First-principles data

Crystal; System; Method; Remark; Result
amorphous oxide with a metal composition of In:Ga:Zn = 2:1:2; O atom (of those within 4 Å) whose 1s level changes most at an O vacancy (charge 0); DFT (r2SCAN); "such values missed their lab check; a learned potential made the glass; some sites may ionize in a larger cell; some sites include a lasting rearrangement of the glass"; size of the quadrupole coupling C_Q of ¹⁷O (mean over the 3 sites where it's bonded to 1 In and 2 Ga) 4.77 MHz
amorphous In-Zn mixed oxide with a molar In-to-Zn ratio of 1:1; O atom (of those within 4 Å) whose 1s level changes most at an O vacancy (charge 0); DFT (r2SCAN); "such values missed their lab check; a learned potential made the glass; some sites may ionize in a larger cell; some sites aren't minima in HSE06; some sites include a lasting rearrangement of the glass"; "size of the quadrupole coupling C_Q of ¹⁷O (mean over 25 sites) 2.51 MHz; size of the quadrupole coupling C_Q of ¹⁷O (lowest of 25 sites) 1.14 MHz; size of the quadrupole coupling C_Q of ¹⁷O (highest of 25 sites) 5.20 MHz; scatter (1σ) of the size of the quadrupole coupling C_Q of ¹⁷O (over 25 sites) 0.84 MHz; size of the quadrupole coupling C_Q of ¹⁷O (mean over the 10 sites where it's bonded to 2 In and 2 Zn) 2.62 MHz; size of the quadrupole coupling C_Q of ¹⁷O (mean over the 3 sites where it's bonded to 3 In and 1 Zn) 1.69 MHz"
low-density non-crystalline InGaZnO4 (mass density 5.24 g/cm³); O atom (of those within 4 Å) whose 1s level changes most at an O vacancy (charge +2); DFT (r2SCAN); "such values missed their lab check; a learned potential made the glass; some sites aren't minima in HSE06; most sites include a lasting rearrangement of the glass"; "size of the quadrupole coupling C_Q of ¹⁷O (mean over 35 sites) 4.47 MHz; size of the quadrupole coupling C_Q of ¹⁷O (lowest of 35 sites) 1.90 MHz; size of the quadrupole coupling C_Q of ¹⁷O (highest of 35 sites) 7.07 MHz; scatter (1σ) of the size of the quadrupole coupling C_Q of ¹⁷O (over 35 sites) 1.49 MHz; size of the quadrupole coupling C_Q of ¹⁷O (mean over the 3 sites where it's bonded to 2 In and 1 Ga) 5.12 MHz"
amorphous oxide with a metal composition of In:Ga:Zn = 2:1:1; hydroxyl's O at an O vacancy holding two H (charge +2); HSE06 on r²SCAN geometries; "such values missed their lab check; a learned potential made the glass; some sites include a lasting rearrangement of the glass"; "size of the quadrupole coupling C_Q of ¹⁷O (mean over 8 sites) 5.90 MHz; size of the quadrupole coupling C_Q of ¹⁷O (lowest of 8 sites) 4.64 MHz; size of the quadrupole coupling C_Q of ¹⁷O (highest of 8 sites) 6.67 MHz; scatter (1σ) of the size of the quadrupole coupling C_Q of ¹⁷O (over 8 sites) 0.80 MHz"
amorphous Ga-Zn mixed oxide with a molar Ga-to-Zn ratio of 1:1; O atom (of those within 4 Å) whose 1s level changes most at an O vacancy holding one H (charge +1); HSE06 on r²SCAN geometries; "such values missed their lab check; a learned potential made the glass; some sites include a lasting rearrangement of the glass"; "size of the quadrupole coupling C_Q of ¹⁷O (mean over 24 sites) 4.63 MHz; size of the quadrupole coupling C_Q of ¹⁷O (lowest of 24 sites) 1.90 MHz; size of the quadrupole coupling C_Q of ¹⁷O (highest of 24 sites) 6.38 MHz; scatter (1σ) of the size of the quadrupole coupling C_Q of ¹⁷O (over 24 sites) 1.52 MHz; size of the quadrupole coupling C_Q of ¹⁷O (mean over the 9 sites where it's bonded to 2 Ga and 1 Zn) 5.69 MHz; size of the quadrupole coupling C_Q of ¹⁷O (mean over the 6 sites where it's bonded to 2 Ga and 2 Zn) 2.34 MHz"
amorphous oxide with a metal composition of In:Ga:Zn = 5:1:6; O atom (of those within 4 Å) whose 1s level changes most at an O vacancy holding one H (charge +1); LAK on r²SCAN geometries; "such values missed their lab check; a learned potential made the glass; some sites include a lasting rearrangement of the glass"; size of the quadrupole coupling C_Q of ¹⁷O (mean over the 7 sites where it's bonded to 1 In and 3 Zn) 2.50 MHz
amorphous Ga-Zn oxide (Ga:Zn = 2:1); "O atom (of those within 4 Å) whose 1s level changes most at an O vacancy holding one H (charge -1; with two electrons trapped on metals)"; LAK on r²SCAN geometries; "such values missed their lab check; a learned potential made the glass; some sites may ionize in a larger cell; some sites include a lasting rearrangement of the glass"; "size of the quadrupole coupling C_Q of ¹⁷O (mean over the 7 sites where it's bonded to 3 Ga) 4.95 MHz; size of the quadrupole coupling C_Q of ¹⁷O (mean over the 4 sites where it's bonded to 1 Ga and 2 Zn) 4.16 MHz"
amorphous oxide with a metal composition of In:Ga:Zn = 10:1:1; "hydroxyl's O at interstitial H (charge -1; with two electrons trapped on metals)"; HSE06 on r²SCAN geometries; "such values missed their lab check; a learned potential made the glass; most sites may ionize in a larger cell; some sites aren't minima in HSE06; most sites include a lasting rearrangement of the glass; most sites are probably less stable than at charge +1"; "size of the quadrupole coupling C_Q of ¹⁷O (mean over 30 sites) 5.59 MHz; size of the quadrupole coupling C_Q of ¹⁷O (lowest of 30 sites) 3.92 MHz; size of the quadrupole coupling C_Q of ¹⁷O (highest of 30 sites) 7.07 MHz; scatter (1σ) of the size of the quadrupole coupling C_Q of ¹⁷O (over 30 sites) 0.84 MHz; size of the quadrupole coupling C_Q of ¹⁷O (mean over the 7 sites where it's bonded to 2 In) 5.76 MHz; size of the quadrupole coupling C_Q of ¹⁷O (mean over the 3 sites where it's bonded to 2 In and 1 Ga) 5.62 MHz"
amorphous In-Ga-Zn oxide (In:Ga:Zn = 1:3:6); O atom (of those within 4 Å) whose 1s level changes most at an O vacancy holding two H (charge 0); DFT (r2SCAN); "such values missed their lab check; a learned potential made the glass; some sites include a lasting rearrangement of the glass"; "size of the quadrupole coupling C_Q of ¹⁷O (mean over 8 sites) 4.04 MHz; size of the quadrupole coupling C_Q of ¹⁷O (lowest of 8 sites) 2.48 MHz; size of the quadrupole coupling C_Q of ¹⁷O (highest of 8 sites) 5.93 MHz; scatter (1σ) of the size of the quadrupole coupling C_Q of ¹⁷O (over 8 sites) 1.25 MHz"
amorphous In-Zn mixed oxide with a molar In-to-Zn ratio of 1:3; O atom (of those within 4 Å) whose 1s level changes most at an O vacancy holding one H (charge +1); LAK on r²SCAN geometries; "such values missed their lab check; a learned potential made the glass; some sites aren't minima in HSE06; some sites include a lasting rearrangement of the glass"; size of the quadrupole coupling C_Q of ¹⁷O (mean over the 4 sites where it's bonded to 4 Zn) 2.51 MHz
amorphous oxide with a metal composition of In:Ga:Zn = 3:2:1; O atom (of those within 4 Å) whose 1s level changes most at interstitial H (charge -1); HSE06 on r²SCAN geometries; "such values missed their lab check; a learned potential made the glass; some sites aren't minima in HSE06; some sites include a lasting rearrangement of the glass; most sites probably have a lower form"; "size of the quadrupole coupling C_Q of ¹⁷O (mean over 32 sites) 3.63 MHz; size of the quadrupole coupling C_Q of ¹⁷O (lowest of 32 sites) 1.29 MHz; size of the quadrupole coupling C_Q of ¹⁷O (highest of 32 sites) 7.07 MHz; scatter (1σ) of the size of the quadrupole coupling C_Q of ¹⁷O (over 32 sites) 1.56 MHz; size of the quadrupole coupling C_Q of ¹⁷O (mean over the 7 sites where it's bonded to 2 In and 1 Ga) 5.34 MHz; size of the quadrupole coupling C_Q of ¹⁷O (mean over the 5 sites where it's bonded to 2 In and 2 Ga) 2.82 MHz"